First-principles data

Compound & Space group & Case & Method & Result \\
\hline
Cu3Au-type Ir$_{3}$Zr & - & - & TPSS & calculated band gap 0.00 eV \\
HgMgS$_{2}$ & P$\bar{4}$m2, no. 115 & - & DFT (PBEsol) & hole mass (harmonic mean over directions) 0.336 m_e; shear modulus (Hill average) 16.44 GPa; Young's modulus (Hill average) 45.08 GPa; elastic constant C11 89.48 GPa; elastic constant C12 38.75 GPa \\
Nb$_{2}$ZrHfN$_{4}$ & Cmmm, no. 65 & - & DFT (r2SCAN) & calculated band gap 0.00 eV \\
tetragonal zirconium dihydride & - & at 10 GPa & DFT (PBEsol) & density of states within about 0.2 eV of the Fermi level 0.165 states/eV per atom; mean Fermi velocity 5.042 10⁵ m/s; elastic constant C11 306.0 GPa; elastic constant C12 125.9 GPa; elastic constant C13 146.9 GPa; elastic constant C33 190.2 GPa \\